Calculated properties

Compound & Space group & System & Functional & Remark & Static dielectric constant & experimental value \\
\hline
tetragonal CdSiN$_{2}$ & I-42d, No. 122 & (001) in-plane biaxial strain of +2.4% & r²SCAN & - & 12.2 & - \\
tetragonal HfSrO$_{3}$ & - & +1.5% (110) biaxial strain, out-of-plane dimension fixed & PBEsol & - & 47.7 & unstrained HfSrO3 (Pnma): static permittivity = 31 (ceramic, at 1 MHz) \\
tetragonal B$_{2}$PAs & P-4m2, No. 115 & under an applied pressure of 16 GPa & PBEsol & doubtful & 9.9 & - \\
monoclinic La$_{3}$K$_{3}$S$_{3}$Te$_{2}$Se & Cm, No. 8 & - & PBEsol & - & 13.1 & - \\
monoclinic BaMg$_{2}$SbBi & Cm, No. 8 & - & r²SCAN & - & 15.4 & - \\
BaCaMgTe3 & Cmcm & +1.5% biaxial strain in the (100) plane & r²SCAN & - & 12.3 & - \\
Cs2TiCl4Br2 & C2/m & - & r²SCAN & - & 7.8 & - \\
tetragonal Zn$_{2}$Mg$_{3}$Se$_{5}$ & I-4m2, No. 119 & - & r2SCAN+D3(BJ) & - & 7.6 & - \\
CaZn2SO6 & R-3 & - & r²SCAN & - & 11.7 & - \\
Na4GaCl5 & C2/m & - & PBEsol & - & 10.2 & - \\
SrSc2Se4 & Fd-3m & on the lattice of SrLu2Se4 & r²SCAN & - & 20.9 & - \\
Ge2BO3Br & P321 & - & PBEsol & - & 20.0 & - \\